Computed values

h-boron nitride (P63/mmc, hexagonal), C_B-C_N associate, at the measured lattice, charge -1, spin 1/2, about C2v symmetry, nucleus: B with 2 N at 1.46 to 1.47 Å and 1 C at 1.48 Å, 2.51 Å from the atom with the most spin, mean of 2 alike; PBEsol on HSE06 geometries; isotropic ¹¹B hyperfine coupling constant 2.75 MHz; axial part b of the boron-11 hyperfine tensor (where A∥ = a + 2b) 3.48 MHz; boron-11 quadrupole coupling constant (QCC) 3.33 MHz; Voronoi spin population of the atom 0.055 electrons